With PBEsol, harmonic, we obtain for Sr2NiRh in R3m a lowest optical phonon at Γ (negative if imaginary) by PBEsol of 76 cm⁻¹, a highest phonon at Γ without the LO shift by PBEsol of 234 cm⁻¹, a lowest phonon among the waves that double the cell (negative if imaginary) by PBEsol of 11 cm⁻¹, a most imaginary phonon (negative, or 0 if there is none) by PBEsol of 0 cm⁻¹, a top of the phonon spectrum by PBEsol of 244 cm⁻¹ and a mean phonon frequency by PBEsol of 124 cm⁻¹.

Calculations on K3Au3Sb2 in R-3m with PBEsol, harmonic yield a lowest optical phonon at Γ (negative if imaginary) by PBEsol of 37 cm⁻¹, a highest phonon at Γ without the LO shift by PBEsol of 191 cm⁻¹, a lowest phonon among the waves that double the cell (negative if imaginary) by PBEsol of 19 cm⁻¹, a most imaginary phonon (negative, or 0 if there is none) by PBEsol of 0 cm⁻¹, a top of the phonon spectrum by PBEsol of 197 cm⁻¹ and a mean phonon frequency by PBEsol of 89 cm⁻¹.

Calculations on hexagonal SrCaPt8B2 in P6/mmm with PBEsol, harmonic yield a lowest optical phonon at Γ (negative if imaginary) by PBEsol of 18 cm⁻¹, a highest phonon at Γ without the LO shift by PBEsol of 614 cm⁻¹, a lowest phonon among the waves that double the cell (negative if imaginary) by PBEsol of -32 cm⁻¹, a most imaginary phonon (negative, or 0 if there is none) by PBEsol of -32 cm⁻¹ and a top of the phonon spectrum by PBEsol of 614 cm⁻¹.